Relaxed structures from a DFT study of Ge on Si's site near the interface of SiO2 on Si3N4

They can include metastable forms and reference structures, such as a clean host or a free molecule. Learned potentials proposed many of the starting structures, and made any amorphous part.

A periodic cell (GeH22N162O150Si193), relaxed in HSE06:
528
Lattice="11.3 11.3 0 -11.3 11.3 0 0.0291 0.0511 25.4063" pbc="T T T"
O -5.004 10.15 0.138
O 6.315 10.16 0.148
Si -4.44 8.63 0.24
Si 6.881 8.642 0.253
Si -8.082 9.732 0.308
Si 3.219 9.749 0.312
O -0.812 10.599 0.33
O 10.511 10.593 0.331
O -2.276 5.9 0.354
N 1.797 6.537 0.373
N -0.59 7.891 0.441
O -2.286 17.201 0.364
N 1.798 17.774 0.354
N -0.574 19.171 0.441
Si -1.667 2.249 0.695
Si -1.666 13.56 0.701
O 4.977 5.922 0.766
N -7.103 8.371 0.809
N 4.202 8.392 0.815
O 5.003 17.224 0.789
O -0.211 2.939 0.932
N 1.677 9.302 0.885
N 1.682 20.568 0.883
O -0.217 14.257 0.953
Si 1.15 2.002 1.052
N -7.522 11.147 1.091
N 3.785 11.161 1.095
Si 1.154 13.334 1.068
Si -5.183 16.107 1.078
Si 6.135 16.102 1.083
N -2.991 3.101 1.301
Si 3.481 3.814 1.291
Si -5.791 10.915 1.287
Si 5.515 10.923 1.291
N -3 14.404 1.295
Si 3.484 15.139 1.334
Si -1.287 6.625 1.409
Si -1.287 17.919 1.413
N -5.03 12.341 1.626
N 6.273 12.349 1.63
O -8.748 13.832 1.656
O 2.557 13.852 1.685
N -6.212 14.82 1.726
N 5.094 14.822 1.73
N -4.672 7.969 1.827
N 6.626 7.971 1.831
N -2.035 12.183 1.837
N 9.264 12.172 1.834
Si -0.679 11.139 1.889
Si 10.621 11.13 1.892
N -0.091 5.519 2.005
Si 1.528 6.147 1.975
N -0.093 16.815 2.01
Si 1.527 17.439 1.975
Si -3.525 12.907 2.081
Si 7.781 12.905 2.087
N 0.676 0.881 2.224
N 0.679 12.191 2.22
N 2.713 4.955 2.301
N 2.719 16.27 2.344
N -4.181 5.29 2.427
Si -6.266 8.42 2.373
Si 5.037 8.433 2.378
N -4.196 16.591 2.425
Si 1.308 9.21 2.581
Si 1.306 20.497 2.578
Si -5.782 13.464 2.723
Si 5.524 13.468 2.73
Si -3.258 3.902 2.807
N -6.095 10.059 2.801
N 5.211 10.071 2.807
Si -3.269 15.204 2.802
N -2.148 7.114 2.896
H -1.024 9.064 2.948
N -0.315 9.783 2.859
Si -7.544 11.023 2.885
Si 3.761 11.034 2.889
N -2.151 18.41 2.897
H -1.026 20.353 2.945
N -0.317 21.072 2.858
Si -3.903 6.93 2.951
Si -3.907 18.228 2.952
N 1.478 7.557 3.082
N 1.476 18.848 3.083
N -4.227 13.857 3.414
N 7.081 13.859 3.42
Si -0.314 4.622 3.456
H 3.609 6.921 3.472
N -8.916 10.187 3.514
N 2.389 10.195 3.517
Si -0.321 15.922 3.46
H 3.62 18.195 3.468
N -6.994 12.569 3.629
N 4.311 12.577 3.638
N 0.881 3.426 3.731
N -1.803 3.853 3.743
N -6.896 7.489 3.685
N 4.405 7.5 3.687
N 0.875 14.728 3.744
N -1.812 15.154 3.739
Si 0.709 1.696 3.829
Si 2.389 4.236 3.821
Si 0.709 12.998 3.832
Si 2.379 15.541 3.852
H -1.568 1.886 4.108
H -1.568 13.184 4.106
N -0.835 1.288 4.452
Si -1.644 6.719 4.531
N -0.834 12.586 4.451
Si -1.648 18.019 4.533
N -0.137 5.999 4.643
N -4.477 7.381 4.576
N 6.822 7.382 4.577
N -0.142 17.3 4.646
N 2.419 5.665 4.704
Si 1.346 6.918 4.721
N 2.411 16.968 4.735
Si 1.341 18.22 4.727
N -9.341 12.443 4.902
N 1.961 12.445 4.906
N 3.433 3.524 4.976
N 3.429 14.827 4.998
N -2.864 5.558 5.108
Si -9.409 10.718 5.099
Si 1.894 10.721 5.103
Si -7.776 13.162 5.1
Si 3.525 13.165 5.109
N -2.868 16.857 5.109
Si -6.059 7.206 5.155
Si 5.24 7.208 5.155
H -3.884 13.762 5.2
H 7.42 13.766 5.203
Si -2.269 4.026 5.459
Si -2.274 15.324 5.456
N 0.326 10.414 5.673
N 0.324 21.713 5.672
N -2.037 7.78 5.842
Si -1.018 11.609 5.78
Si 10.281 11.609 5.78
N -2.041 19.079 5.843
Si 3.305 4.986 5.942
Si -3.517 6.851 5.917
Si -3.52 18.151 5.918
N 4.863 5.665 6.011
N -3.239 14.012 5.958
N 8.064 14.015 5.962
Si 3.308 16.29 5.961
N 4.868 16.964 6.016
N 1.863 7.689 6.207
N -8.232 10.141 6.239
N 3.067 10.14 6.243
N 1.857 18.996 6.214
N -2.38 10.681 6.271
N 8.919 10.681 6.272
H -0.456 5.01 6.373
H -5.752 10.668 6.422
H 5.549 10.665 6.426
H -0.461 16.308 6.369
N -6.239 8.273 6.55
N 5.062 8.273 6.551
N -1.13 4.311 6.659
N -7.125 12.833 6.678
N 4.177 12.831 6.685
N -1.133 15.607 6.655
Si -7.947 8.522 6.796
Si 3.354 8.52 6.796
Si -2.008 9.084 6.89
Si -2.009 20.384 6.891
Si -7.024 11.131 6.968
Si 4.278 11.128 6.972
N -0.572 0.848 7.319
N -0.572 12.149 7.318
N 2.281 5.162 7.356
N -4.299 6.554 7.391
Si 0.352 10.638 7.38
N 2.284 16.468 7.373
Si -5.513 16.57 7.424
Si 5.793 16.571 7.427
N -4.303 17.853 7.391
Si 0.351 21.936 7.379
Si -3.833 13.788 7.548
Si 7.469 13.789 7.551
N -5.239 14.843 7.645
N 6.063 14.842 7.649
Si 1.835 6.785 7.736
N -3.609 9.16 7.731
N 7.69 9.16 7.733
Si -3.323 10.894 7.743
Si 7.977 10.894 7.744
Si 1.833 18.09 7.742
Si -4.975 8.134 7.845
Si 6.324 8.134 7.845
N -0.543 9.281 7.947
N -4.507 12.169 7.912
N 6.794 12.169 7.915
N -0.545 20.581 7.948
N -9.671 11.506 8.138
N 1.629 11.507 8.14
Si -6.623 13.845 8.081
Si 4.678 13.845 8.086
Si -1.046 3.793 8.246
Si -1.047 15.094 8.244
N 0.587 3.154 8.269
N 3.167 7.685 8.322
N 0.586 14.456 8.269
N 3.168 18.99 8.324
Si 0.531 1.491 8.41
Si 0.531 12.793 8.41
N -2.372 2.713 8.505
N -2.373 14.014 8.504
Si 1.96 4.061 8.621
Si 1.958 15.362 8.629
N -7.089 10.844 8.695
N 4.212 10.843 8.698
N 4.902 5.54 8.843
N 4.907 16.841 8.845
N 0.587 6.946 8.932
N -8.033 14.385 8.876
N 3.266 14.385 8.879
N 0.587 18.248 8.939
N -2.426 11.161 9.182
N 8.875 11.159 9.182
Si -5.639 11.669 9.229
Si 5.661 11.669 9.232
Si 0.242 8.599 9.292
Si 0.239 19.901 9.296
Si 4.301 7.013 9.436
Si -8.709 10.968 9.428
Si 2.591 10.968 9.429
Si 4.302 18.314 9.436
N -5.68 8.145 9.457
N 5.619 8.144 9.457
N -1.076 4.857 9.589
Si -1.892 12.756 9.576
Si 9.409 12.754 9.577
N -1.077 16.158 9.588
H -6.024 16.28 9.599
H 5.278 16.282 9.603
N -6.207 13.157 9.702
N 5.093 13.157 9.706
N 1.692 9.545 9.858
N 1.69 20.847 9.86
N -0.212 1.263 9.967
N -0.213 12.564 9.967
H -1.917 4.822 10.143
H -1.923 16.13 10.135
N 1.716 4.833 10.153
Si 0.252 5.739 10.197
N 1.711 16.13 10.161
Si 0.249 17.039 10.2
N -4.834 10.648 10.291
N 6.467 10.646 10.291
Si -7.737 13.594 10.409
Si 3.562 13.594 10.412
Si -3.25 11.179 10.671
Si 8.051 11.177 10.672
N -8.893 12.292 10.662
N 2.406 12.292 10.663
Si -5.427 9.137 10.836
Si 5.873 9.136 10.836
N -0.392 8.675 10.884
N -0.394 19.978 10.888
N 3.87 6.489 11.028
H -2.498 7.035 11.035
N -2.859 12.875 10.973
N 8.442 12.873 10.973
N 3.867 17.79 11.028
H -2.498 18.336 11.034
Si 2.932 5.02 11.342
Si 2.93 16.32 11.346
Si 0.652 0.855 11.366
Si 0.65 12.155 11.366
Si 1.176 9.207 11.456
Si 1.175 20.508 11.458
N -7.631 14.773 11.706
N 3.667 14.773 11.707
N -0.126 6.249 11.834
Si -1.324 7.533 11.762
N -0.128 17.55 11.837
Si -1.325 18.834 11.764
O -4.244 8.743 11.912
O 7.055 8.741 11.912
N -6.821 9.166 11.906
N 4.479 9.165 11.906
N -2.591 10.757 12.224
N 8.709 10.755 12.225
Si -7.531 7.633 12.311
Si 3.769 7.632 12.311
N -10.348 10.673 12.268
N 0.95 10.671 12.266
N 2.043 8.012 12.391
N 2.043 19.314 12.393
Si -2.216 12.469 12.483
Si 9.085 12.467 12.484
N -0.51 1.589 12.59
N -0.511 12.888 12.59
O 2.238 5.416 12.77
O 2.238 16.718 12.774
Si 1.159 6.614 12.926
O -5.699 16.032 12.942
O 5.601 16.035 12.935
Si 1.158 17.916 12.928
Si -3.855 9.935 12.992
Si 7.445 9.933 12.992
N -5.205 11.057 13.024
N 6.095 11.056 13.024
N -1.687 8.16 13.314
Si -6.679 10.235 13.306
Si 4.619 10.235 13.304
Si -6.778 14.828 13.252
Si 4.525 14.829 13.251
N -1.692 19.46 13.314
H -1.117 8.974 13.516
O -8.027 11.114 13.507
O 3.271 11.114 13.504
H -1.123 20.274 13.516
O -5.895 13.534 13.586
O 5.409 13.536 13.582
N -6.64 7.051 13.747
N 4.658 7.05 13.75
O -3.26 12.94 13.66
O 8.041 12.938 13.66
Si -9.588 10.743 13.787
Si 1.71 10.741 13.785
Si -5.289 5.96 13.909
O -3.843 6.75 13.884
Si -4.788 12.442 13.945
Si 6.512 12.441 13.944
Si -5.294 17.257 13.919
O -3.846 18.044 13.896
Si 0.117 1.878 14.13
Si 0.116 13.177 14.131
O 1.169 3.092 14.209
O 1.173 14.387 14.206
O 0.845 6.883 14.505
Si -2.886 7.938 14.513
O 0.843 18.186 14.507
Si -2.888 19.236 14.516
O 3.59 3.725 14.61
N -3.724 9.439 14.641
N 7.573 9.438 14.641
O -10.355 11.872 14.61
O 0.941 11.868 14.61
O 3.594 15.023 14.61
O 1.518 9.425 14.67
O 1.519 20.728 14.671
N -6.442 9.544 14.89
N 4.854 9.544 14.888
O -1.052 2.132 15.193
Si -6.776 7.917 15.237
Si 4.522 7.918 15.238
O -1.051 13.435 15.195
O -5.097 5.162 15.317
O -5.112 16.46 15.331
Si 2.238 3.292 15.425
Si 1.536 8.022 15.45
Si 2.24 14.588 15.422
O -4.899 11.829 15.458
O 6.399 11.829 15.457
Si 1.537 19.324 15.451
Si -5.007 10.191 15.622
Si 6.29 10.191 15.618
O 3.054 7.632 15.825
O 3.055 18.932 15.822
O -2.187 7.756 15.956
O -2.184 19.059 15.956
O -5.664 7.397 16.324
O 5.635 7.4 16.327
O -8.884 13.18 16.254
O 2.414 13.175 16.252
O 1.534 4.372 16.463
O 1.539 15.671 16.457
Si -4.966 5.968 16.708
Si -4.968 17.272 16.717
Si -1.058 1.979 16.793
O -0.794 5.798 16.837
Si -1.057 13.282 16.795
O -0.792 17.096 16.832
O 0.827 8.24 16.875
O 0.829 19.543 16.877
Si -2 6.791 17.235
O -5.139 9.968 17.234
O 6.155 9.965 17.229
O 8.753 12.842 17.165
O -2.549 12.86 17.17
Si -1.997 18.09 17.233
O 0.088 0.961 17.275
O -3.475 6.1 17.333
O 0.085 12.257 17.274
O -3.472 17.4 17.329
Si 0.21 4.665 17.4
Si -9.607 12.196 17.38
Si 1.691 12.192 17.378
Si 0.217 15.966 17.395
O -0.72 3.364 17.51
O -9.33 10.575 17.49
O 1.969 10.57 17.492
O -0.71 14.664 17.512
O 5.476 16.421 17.739
O -5.819 16.441 17.768
Si 1.221 9.244 18.099
Si 1.222 20.55 18.099
O -6.615 14.094 18.372
O 4.685 14.091 18.385
Si 7.974 13.08 18.548
Si -5.457 10.77 18.613
Si 5.836 10.765 18.608
Si -3.326 13.095 18.555
O 7.278 14.543 18.593
O -4.027 14.554 18.61
O -1.642 7.512 18.656
O -0.203 9.69 18.734
O -4.456 12 18.707
O 6.838 11.993 18.703
O -9.029 12.866 18.739
O 2.267 12.865 18.736
Si -5.504 15.211 18.749
Si 5.806 15.207 18.736
O -1.639 18.809 18.654
O -0.203 20.99 18.736
O -6.91 11.464 18.76
O 4.384 11.461 18.758
O 0.58 5.077 18.903
O 0.591 16.381 18.896
Si -7.464 12.943 19.133
Si 3.831 12.938 19.136
O 2.089 8.381 19.192
O 2.099 19.697 19.191
Si -1.32 8.842 19.547
Si -1.323 20.141 19.544
O -2.251 12.802 19.715
O 9.046 12.783 19.71
O -2.735 9.575 19.777
O 8.559 9.57 19.768
O -5.258 9.835 19.927
O 6.032 9.822 19.916
O 3.827 6.555 20.244
O -5.595 15.899 20.2
O 5.744 15.927 20.172
O 3.838 17.866 20.218
Si 0.732 4.95 20.502
Si 2.491 7.462 20.486
Si 0.739 16.264 20.497
Si 2.504 18.77 20.478
O 1.845 3.799 20.718
O -7.364 13.413 20.675
O 3.922 13.401 20.679
O 1.843 15.107 20.727
Si 7.363 9.827 20.844
O 1.304 6.422 20.931
Si -3.928 9.838 20.856
O 1.313 17.736 20.915
Si 4.824 5.598 21.113
O -0.693 8.747 21.054
Si 4.841 16.91 21.081
O -0.705 20.042 21.054
Si -2.334 12.288 21.245
Si 8.947 12.276 21.242
O -0.645 4.509 21.292
O -0.645 15.84 21.287
Si 3.123 3.223 21.519
O -3.634 11.32 21.496
O 7.646 11.309 21.486
Si 3.135 14.538 21.512
O -1.063 11.362 21.605
O 10.215 11.35 21.617
O 2.852 8.46 21.719
O 2.865 19.756 21.721
O 3.965 4.532 22
O -5.504 6.527 21.98
O 5.803 6.508 21.994
O -4.03 8.702 22.007
O 7.263 8.693 21.995
O -2.336 13.702 22.039
O 8.919 13.697 22.024
O 3.998 15.836 21.959
Si -0.465 9.96 22.138
Si -0.475 21.25 22.141
O 1.11 10.272 22.374
O 1.102 21.559 22.371
Si -1.274 3.514 22.453
Si -1.258 14.849 22.459
O -8.671 13.706 22.796
O 2.66 13.761 22.821
Si -4.486 7.395 22.875
Si 6.816 7.396 22.879
O -0.062 2.583 22.967
Si -9.123 9.207 22.966
Si 2.18 9.216 22.969
O -0.014 13.986 23
O -3.209 6.475 23.278
O -3.202 17.785 23.282
O -1.176 9.471 23.5
O -1.175 20.755 23.507
Si 1.357 2.843 23.66
O -1.97 4.309 23.686
O 1.322 4.516 23.721
Si 1.406 14.243 23.684
O -1.974 15.626 23.69
O 1.265 8.161 23.802
O 1.453 15.92 23.754
O 1.272 19.446 23.8
O 3.731 6.644 23.947
O 3.673 17.844 24.012
O -8.09 9.83 24.063
O 3.21 9.841 24.066
Si -2.959 5.352 24.434
N -5.189 7.785 24.389
N 6.138 7.802 24.4
Si -2.965 16.662 24.439
Ge 2.515 5.507 24.519
Si 2.539 16.804 24.589
H -1.755 13.129 24.735
H 9.525 13.116 24.732
O 1.465 1.806 24.9
O 1.498 13.194 24.916
O -4.369 4.761 25.024
O -4.377 16.071 25.022
O 3.4 4.134 25.125
Si -6.594 7.165 25.134
Si 4.722 7.198 25.134
Si -1.354 9.283 25.089
Si -1.331 20.574 25.099
O 3.353 15.539 25.192
O -2.87 8.893 25.346
Si 1.063 8.034 25.396
O 8.455 8.901 25.389
Si 1.079 19.291 25.391
